DFT results

When a Ga atom (bonded to 4 O; 3.95 Å from the defect) at interstitial H (charge -1; as a hydroxyl; nearest metals Zn at 2.4 Å, In at 2.6 Å, Ga at 2.6 Å, Ga at 2.6 Å and Zn at 2.7 Å) in amorphous In-Ga-Zn oxide (In:Ga:Zn = 1:3:6) is calculated with LAK on r2SCAN geometries (remark: such values missed their lab check; a learned potential made the glass; metals trap two of the electrons, and in HSE06 such forms are almost never as stable as charge +1), the NQCC C_Q for Ga-71 is 16.0 MHz.

We ran r2SCAN with semicore states on a Ga atom (bonded to 4 O at 1.83 to 1.88 Å) (the lower in coupling of 2 such) in a-InGaZnO (In:Ga:Zn = 1:1:4) (quenched, defect-free, sample ID 5) (remark: such values missed their lab check; a learned potential made the glass) and found that its NQCC C_Q for Ga-71 is 13.2 MHz.